{"formula": "gas-phase reaction ZnMe2 + HF → ZnMeF + CH4", "xc": "r²SCAN-D4//PBE0-D3(BJ)", "remark": "not checked against measurements", "reaction enthalpy change, ΔH_rxn (298 K) [kJ/mol]": -109.1}
{"formula": "GaN with 6.25% cation-site Zr doping compensated by 2.08% cation-site vacancies in the layered-hexagonal (h-BN-type) phase, layers held planar", "case": "zero stress, one Ga44Zr3N48 special quasirandom structure (SQS)", "xc": "r²SCAN+rVV10", "mean Ga charge state from Bader partitioning, positive for electron loss [e]": 1.70, "mean Zr charge state from Bader partitioning, positive for electron loss [e]": 2.34, "mean N charge state from Bader partitioning, positive for electron loss [e]": -1.70}
{"formula": "the first intermediate in the aqueous cleavage of the Si-Si bond of Si(OH)3-SiH3 (a cluster model of silicon) by HO2⁻ (keeping its O-O bond)", "case": "3 further explicit waters, etchant at 1 mol/L, associative path; at this point: adduct", "xc": "ωB97M-V/SMD//B3LYP-D4", "Wiberg bond order (WBO) of the silicon–silicon bond to the leaving group": 0.82, "intrinsic atomic orbital partial charge on the central silicon atom [e]": 1.53, "IAO-derived partial atomic charge on the Si being displaced [e]": 0.25}
{"formula": "silicon (100) surface in the 2×1 reconstruction with one hydrogen atom bonded to each dimer atom", "case": "surface Si atom (bonded to H and 2 Si, and to Si of the adsorbate; 0.6 Å above the adsorbate-free surface's top heavy atom) beside reacted SiCl2 (inserted into a surface Si-Si bond), adsorption density 0.85 nm⁻²", "xc": "PBEsol ΔSCF on r²SCAN+rVV10 geometries", "remark": "its lab check passed, but had no case like this; other products may be lower", "Si 2p3/2 XPS binding energy referred to the vacuum level of the surface before adsorption and calibrated to a single measured peak [eV]": 104.12, "Si 2p3/2 binding energy shift relative to the substrate peak [eV]": 0.13}
{"formula": "F2 on the bare (001) surface of TiSi2 in the C54 structure", "case": "coverage 0.64 per nm², reacted: split into 2 × F (on Ti), 1 F-F bond opened", "xc": "r²SCAN+rVV10", "remark": "the thin slab distorts; the surface is metastable, as it has a lower form", "summed Bader charge over the original adsorbate atoms [e]": -1.36, "Δφ upon adsorption [eV]": 0.54}
{"formula": "O vacancy near an interface of the Hf0.5Zr0.5O2/SiO2/Si(001) stack", "case": "0.1 Å into the amorphous Hf0.5Zr0.5O2 from interface 2, the first interface of SiO2 with Hf0.5Zr0.5O2, total charge +1, reaction: H in the O vacancy → the vacancy + H on a nearby anion", "xc": "HISS + transition-state theory with a kT/h prefactor", "remark": "one path at one site in one model; the products have a lower arrangement; not checked against measurements", "log10 of the backward rate constant in s⁻¹, including ZPE correction, at 125 °C": 7.0, "log10 of the backward rate constant in s⁻¹, including ZPE correction, at 400 °C": 9.6}
{"formula": "gaseous TiEtCl3", "case": "name: trichloro(ethyl)titanium", "xc": "binary-encounter-Bethe (BEB) theory on Hartree-Fock orbitals with an ωB97M-V threshold", "remark": "not checked against measurements; Hartree-Fock's electronic state may differ from DFT's", "total electron-impact ionization cross section at 100 eV [Å²]": 16.7, "total electron-impact ionization cross section at 200 eV [Å²]": 13.2, "total electron-impact ionization cross section at 500 eV [Å²]": 7.74, "total electron-impact ionization cross section at 1000 eV [Å²]": 4.68}
{"formula": "wurtzite GaN with Sc on 50% of the cation sites", "case": "(0001) film at +1% biaxial strain, one quasi-random Ga24Sc24N48 cell, single domain", "xc": "DFT (LDA)", "remark": "the same calculation in r2SCAN+rVV10 missed its lab check", "d33,f along the film normal [pm/V]": 28.69}
{"formula": "gas-phase dissociation AlPhCl2⁻ → AlPhCl + Cl⁻", "xc": "ωB97M-V//ωB97X-D3(BJ)", "remark": "not checked against measurements", "dissociation energy at 0 K [eV]": 2.47}
{"formula": "porous OSG (SiCOH) with CH3/Si = 2/3 (Si27C18O45H54 cell)", "case": "one HF molecule, in the limiting constriction of one cell, whose centre lies 2.56 Å from the nearest atom of the undistorted network, shortest contact 1.92 Å for H···H", "xc": "PBE0-D3(BJ) on r²SCAN+rVV10 geometries", "remark": "not checked against measurements; the glass is a bond-switching model; a lower path may be missing", "E_TS − E_gas for permeation (TS: highest point of the easiest path through the glass, gas: free-gas reference state) [eV]": -0.17, "energy barrier for diffusion along the easiest path through the glass (highest point minus lowest-energy site) [eV]": 0.33}
{"formula": "CaTiO3 (perovskite, 8 f.u. cell, 4 La in place of Ca, 4 Al in place of Ti)", "case": "single stress-free SQS, space group P1, pseudocubic axes a ≤ b ≤ c, single-domain response at 0 K and constant strain", "xc": "DFT-PBEsol", "remark": "the same calculation in r2SCAN+rVV10 missed its lab check; the perovskite cell's tilts and polarity may come from its cation order; the cell is polar, so this may be a frozen ferroelectric's response; r2SCAN+rVV10 overestimates undoped CaTiO3's permittivity", "static relative permittivity ε_r (lowest principal value)": 39.5, "intermediate principal value of the static permittivity tensor": 50.6, "largest principal component of the total (electronic + ionic) static dielectric tensor": 53.2}
{"formula": "pristine Ru(0001)", "case": "F atom (bonded to S, and to Ru of the surface; one of 2 alike) of intact adsorbed SF4, adsorption density 0.99 nm⁻²", "xc": "PBEsol ΔSCF on r²SCAN+rVV10 geometries", "remark": "its lab check passed, but had no case like this; at best metastable, as a reacted form is lower", "binding energy of the F 1s photoemission line (zero at the Fermi level, calibrated using one measured line) [eV]": 683.87}
{"formula": "Hf9Ni11", "sg": "I4/m", "case": "at the r2SCAN equilibrium geometry", "xc": "r²SCAN + spin-orbit coupling", "areal ballistic conductance for transport normal to the (001) plane [×10¹⁵ S/m²]": 0.272, "areal ballistic conductance for transport normal to the (100) plane [×10¹⁵ S/m²]": 0.276, "areal ballistic conductance for transport normal to the (110) plane [×10¹⁵ S/m²]": 0.274, "areal ballistic conductance for transport normal to the (101) plane [×10¹⁵ S/m²]": 0.285, "areal ballistic conductance for transport normal to the (111) plane [×10¹⁵ S/m²]": 0.284}
{"formula": "layered hexagonal phase of Al0.75Sc0.25N with a gallium cation fraction of 16.7%, constrained to stay flat", "case": "-2% biaxial strain relative to the wurtzite phase's (0001) plane, one Al28Sc12Ga8N48 SQS cell", "xc": "DFT-PBEsol", "remark": "not checked against measurements", "unit-cell dimension a [Å]": 3.168, "lattice constant c [Å]": 4.667}
{"formula": "a-InGaZnO (In:Ga:Zn = 1:2:1)", "case": "In atom (bonded to 6 O; 2.91 Å from the defect) at interstitial H (charge +1; as a hydroxyl; nearest metals In at 2.7 Å, Ga at 2.9 Å, In at 2.9 Å, Ga at 3.2 Å and Ga at 3.3 Å)", "xc": "DFT-r2SCAN", "remark": "not checked against measurements; a learned potential made the glass; includes a lasting rearrangement of the glass; without the cell's charged background, about 0.2 eV higher per unit of positive charge; with the core hole its sign may differ", "initial-state In 1s core-level binding energy shift relative to the In average in the defect-free film [eV]": -0.47, "initial-state indium 1s core-electron binding energy minus that of the same atom without the defect [eV]": 0.27}
{"formula": "a-SiO2 with a surface OH coverage of 4.1 per nm²", "case": "reaction O-H* + Hf(MeCp)2Me2 → O-Hf(MeCp)Me2* + MeCpH (Hf(MeCp)2Me2 = dimethylbis(methylcyclopentadienyl)hafnium), 10 Pa gas pressure, 1.45 nm² cell", "xc": "transition-state theory on optB88-vdW//r²SCAN+rVV10", "remark": "r2SCAN+rVV10 missed its lab check on sticking probabilities; one patch of a glass that a learned potential made; the saddle may be that of another motion; the slab has a lower form; with estimated vibrations", "log10 of the net turnover frequency in s⁻¹ at 150 °C, neglecting competing reactions": -3.3, "log10 of the net turnover frequency in s⁻¹ at 250 °C, neglecting competing reactions": -2.3, "log10 of the net turnover frequency in s⁻¹ at 350 °C, neglecting competing reactions": -2.3, "log10 of the net turnover frequency in s⁻¹ at 450 °C, neglecting competing reactions": -2.3}